Computed values

[r²SCAN+rVV10] GdN (Fm-3m): density = 9.33 g/cm³, energy above competing phases = -509 meV/atom, cohesive energy = 6.41 eV/atom, states at Fermi level = 0.03 per eV per atom; vs measured: density 9.1 g/cm³ (cubic, theoretical density)
[r²SCAN+rVV10 with HSE06 band edges] monolayer α-In₂Se₃ (tetrahedral In down) on a WSi₂(110) electrode (remark: the sheet didn't stay whole; this method failed a lab check: a barrier's change between two contacts, against spectra): electron barrier = -0.0952 eV, hole barrier = 1.63 eV